Calculated properties

| crystal | symmetry | theory | net magnetic moment [μB per atom] |
|---|---|---|---|
| MgPd2As | Pnma | r2SCAN | 0.00 |
| TiCu2CaO4 | C2/c | HSE06 | 0.00 |
| GaBiF8 | P-1 | HSE06+D3 | 0.00 |
| TiSn2O6 | P42/mnm | HSE06 | 0.00 |
| Mg3CuYS5 | Pnnm | r2SCAN | 0.00 |
| Zr2PtN2 | P-3m1 | r2SCAN | 0.00 |
| YZnAsO | P4/nmm | r2SCAN | 0.00 |
| CdMgSr2As2Se | P63mc | r2SCAN | 0.00 |